Computed values

Q: What does DFT-HSE06 give for F on O's site in a stack of amorphous HfO2 and amorphous SiO2 between TiN(001) electrodes with 1.7 more O per nm² (11.0 Å from the electrode's outer plane at interface 1 (with the amorphous HfO2) and 1.2 Å from the boundary between the oxides, in the amorphous HfO2, at a site bonded to 3 Hf, 8.6×10¹³ per cm²) (remark: one site in one model; includes a wider rearrangement of the stack; a lone defect's would differ; not checked against measurements)?
A: The E_f(E_F,electrode) relative to molecular F₂ and molecular O₂ is 0.97 eV.

Q: What does DFT-r2SCAN give for F on O's site in a stack of orthorhombic Hf0.5Zr0.5O2 between TiN(111) electrodes with 5.6 more O per nm² (1.3 Å from the electrode's outer plane at interface 2, at a site bonded to 3 Ti + 1 Zr, 6.3×10¹³ per cm²) (remark: one site in one model; not checked against measurements)?
A: The E_f(E_F,electrode) relative to molecular F₂ and molecular O₂ is 0.98 eV.

Task: estimate the DFT-r2SCAN result for Al_Hf in the TiN(001)/a-HfO₂/TiN(001) stack with 5.2 excess O per nm² (9.4 Å from the electrode's outer plane at interface 2, in the amorphous HfO2, at a site bonded to 7 O, 8.6×10¹³ per cm²) (remark: one site in one model; includes a wider rearrangement of the stack; not checked against measurements).
Answer: E_f at the electrode Fermi level, relative to fcc Al and hcp Hf 2.85 eV

Task: estimate the DFT-HSE06 result for V_O in a TiN(001)/a-Al₂O₃/TiN(001) stack (5.4 Å from the electrode's outer plane at interface 1, in the amorphous Al2O3, at a site bonded to 3 Al, 8.6×10¹³ per cm²) (remark: one site in one model; includes a wider rearrangement of the stack; a lone defect's would differ; not checked against measurements).
Answer: defect formation energy for electrons exchanged with the electrode Fermi level, with respect to O₂ molecules 4.92 eV, scavenging energy of this site's O into the electrode onto an inner N site, the displaced N moving towards or into the interface (negative if favorable) 5.78 eV, energy to transfer this site's O onto an already vacant N site of the electrode (negative if energetically favourable) 0.89 eV and O transfer energy from this site to the nearer interface (negative = favourable) -0.12 eV

Q: What does LAK give for O interstitial in a TiN(001)/amorphous Ta₂O₅/TiN(001) stack with 5.2 additional O per nm² (1.8 Å from the electrode's outer plane at interface 2, 8.6×10¹³ per cm²) (remark: one site in one model; includes another atom's leaving its site; not checked against measurements)?
A: The defect formation energy for electrons exchanged with the electrode Fermi level, with respect to O₂ molecules is -3.37 eV.

Task: estimate the LAK result for Cl at O's lattice site in an m-HfO₂(010) stack between W(110) electrodes (1.9 Å from the electrode's outer plane at interface 1, at a site bonded to 1 Hf + 2 W, 9.4×10¹³ per cm²) (remark: one site in one model; includes another atom's leaving its site; not checked against measurements).
Answer: E_f(E_F,electrode) relative to molecular Cl₂ and molecular O₂ 2.73 eV

Q: What does LAK give for N_O in an amorphous-SiO₂ stack between Mo(110) electrodes carrying 1.8×10¹⁴ additional O per cm² (1.5 Å from the electrode's outer plane at interface 1, at a site bonded to 2 Mo + 1 Si, 8.9×10¹³ per cm²) (remark: one site in one model; includes a wider rearrangement of the stack; not checked against measurements)?
A: The E_f(E_F,electrode) relative to molecular N₂ and molecular O₂ is 1.92 eV.

Q: What does LAK give for V_O in Pt(111)/a-SiO₂/Pt(111) (5.8 Å from the electrode's outer plane at interface 1, in the amorphous SiO2, at a site bonded to 2 Si, 9.9×10¹³ per cm²) (remark: one site in one model; includes a wider rearrangement of the stack; run without spin; not checked against measurements)?
A: The defect formation energy for electrons exchanged with the electrode Fermi level, with respect to O₂ molecules is 5.23 eV, the O scavenging energy with the electrode interior taking up this site's O interstitially (negative = energy gain) is 5.77 eV and the O transfer energy from this site to the nearer interface (negative = favourable) is 3.64 eV.

Task: estimate the DFT-HSE06 result for interstitial O in a stack of monoclinic HfO2(001) between TaC(001) electrodes (2.1 Å from the electrode's outer plane at interface 2, 7.5×10¹³ per cm²) (remark: one site in one model; not checked against measurements).
Answer: defect formation energy for electrons exchanged with the electrode Fermi level, with respect to O₂ molecules -4.65 eV

Task: estimate the LAK result for La_Si in the Ru(0001)/a-SiO₂/Ru(0001) stack with 1.1 excess O per nm² (9.6 Å from the electrode's outer plane at interface 1, in the amorphous SiO2, at a site bonded to 4 O, 10.5×10¹³ per cm²) (remark: one site in one model; a lone defect's would differ; not checked against measurements).
Answer: formation energy at the electrode's Fermi level (against double hcp La and Si) 1.36 eV

Task: estimate the DFT-PBEsol result for Si on Mo's site in a stack of amorphous Al2O3 between Mo(110) electrodes (in the electrode's outer plane at interface 1, at a site bonded to 3 Al + 10 Mo, 8.9×10¹³ per cm²) (remark: one site in one model; includes a wider rearrangement of the stack; not checked against measurements).
Answer: formation energy at the electrode's Fermi level (against Si and bcc Mo) -0.86 eV

Q: What does DFT-r2SCAN give for O vacancy (V_O) in an MIM stack of amorphous ZrO₂ with TiN(001) electrodes, 5.2 more O atoms/nm² (1.9 Å from the electrode's outer plane at interface 1, at a site bonded to 1 Ti + 2 Zr, 8.6×10¹³ per cm²) (remark: one site in one model; only metastable here; includes a wider rearrangement of the stack; not checked against measurements)?
A: The defect formation energy for electrons exchanged with the electrode Fermi level, with respect to O₂ molecules is 5.58 eV, the scavenging energy of this site's O into the electrode onto an inner N site, the displaced N moving towards or into the interface (negative if favorable) is 5.38 eV, the energy to transfer this site's O onto an already vacant N site of the electrode (negative if energetically favourable) is 0.84 eV and the O transfer energy from this site to the nearer interface (negative = favourable) is 4.43 eV.

Task: estimate the DFT-r2SCAN result for a V_O in a stack of (001) m-HfO₂ between (001) TaN electrodes (2.0 Å from the electrode's outer plane at interface 1, at a site bonded to 2 Hf + 1 Ta, 7.5×10¹³ per cm²) (remark: one site in one model; the defect moves or rebonds away from this site; not checked against measurements).
Answer: defect formation energy for electrons exchanged with the electrode Fermi level, with respect to O₂ molecules 4.99 eV, O scavenging energy with the electrode interior taking up this site's O interstitially (negative = energy gain) 2.68 eV, energy to transfer this site's O onto an already vacant N site of the electrode (negative if energetically favourable) 2.27 eV and O transfer energy from this site to the nearer interface (negative = favourable) -1.37 eV

Task: estimate the DFT-HSE06 result for an O vacancy in a stack of amorphous HfO2 between Ru(0001) electrodes (7.3 Å from the electrode's outer plane at interface 2, in the amorphous HfO2, at a site bonded to 4 Hf, 10.5×10¹³ per cm²) (remark: one site in one model; includes another atom's leaving its site; includes a wider rearrangement of the stack; a lone defect's would differ; run without spin; not checked against measurements).
Answer: defect formation energy for electrons exchanged with the electrode Fermi level, with respect to O₂ molecules 4.37 eV, O scavenging energy with the electrode interior taking up this site's O interstitially (negative = energy gain) 5.44 eV and O transfer energy from this site to the nearer interface (negative = favourable) 1.32 eV

Q: What does DFT-r2SCAN give for N on O's site in a stack of monoclinic HfO2(010) between Mo(110) electrodes with 5.6 more O per nm² (4.5 Å from the electrode's outer plane at interface 1, in the monoclinic HfO2, at a site bonded to 3 Hf, 9.4×10¹³ per cm²) (remark: one site in one model; not checked against measurements)?
A: The E_f(E_F,electrode) relative to molecular N₂ and molecular O₂ is 3.58 eV.

Task: estimate the LAK result for La on Zr's site in a stack of orthorhombic Hf0.5Zr0.5O2 between W(001) electrodes with 6.0 more O per nm² (2.7 Å from the electrode's outer plane at interface 1, at a site bonded to 7 O, 7.5×10¹³ per cm²) (remark: one site in one model; includes a wider rearrangement of the stack; far spins add noise; not checked against measurements).
Answer: energy of formation with respect to double hexagonal close-packed lanthanum and hexagonal close-packed zirconium, with the Fermi level set by the electrode -0.69 eV

Task: estimate the LAK result for a Ta vacancy in a stack of amorphous Al2O3 between TaN(001) electrodes with 4.8 more O per nm² (in the electrode's outer plane at interface 1, at a site bonded to 5 N + 1 O, 8.0×10¹³ per cm²) (remark: one site in one model; not checked against measurements).
Answer: formation energy at the electrode's Fermi level (against bcc Ta) 0.29 eV

Q: What does DFT-PBEsol give for Ti-for-Hf substitution in a monoclinic HfO₂(001) stack with Ti₃AlC(001) electrodes on both sides (3.0 Å from the electrode's outer plane at interface 1, at a site bonded to 6 O, 7.5×10¹³ per cm²) (remark: one site in one model; not checked against measurements)?
A: The formation energy at the electrode's Fermi level (against hcp Ti and hcp Hf) is 1.02 eV.

Q: What does DFT-r2SCAN give for Al at Hf's lattice site in an m-HfO₂(010) stack between Pt(111) electrodes (10.5 Å from the electrode's outer plane at interface 2, in the monoclinic HfO2, at a site bonded to 7 O, 9.4×10¹³ per cm²) (remark: one site in one model; not checked against measurements)?
A: The E_f at the electrode Fermi level, relative to fcc Al and hcp Hf is 3.27 eV.

Task: estimate the LAK result for interstitial O atom in a symmetric Pt(111)/amorphous ZrO₂/Pt(111) structure (3.7 Å inside the electrode from interface 1, 9.9×10¹³ per cm²) (remark: one site in one model; run without spin; not checked against measurements).
Answer: defect formation energy for electrons exchanged with the electrode Fermi level, with respect to O₂ molecules 0.89 eV

Q: What does DFT-HSE06 give for interstitial O atom in a symmetric W(110)/amorphous Al₂O₃/W(110) structure (2.2 Å from the electrode's outer plane at interface 1, 8.8×10¹³ per cm²) (remark: one site in one model; includes a wider rearrangement of the stack; not checked against measurements)?
A: The defect formation energy for electrons exchanged with the electrode Fermi level, with respect to O₂ molecules is -4.66 eV.